Calculated properties

The (001) facet of CuSbS2 in C2/c, monoclinic (d_slab = 8.0 Å) was studied in DFT (PBEsol), where its surface energy equals 0.09 J/m². Within r2SCAN+D3(BJ)-ATM, Ta19MoNb4C12 in P3m1, trigonal is found to have a density of states within about 0.4 eV of the Fermi level of 0.284 states/eV per atom.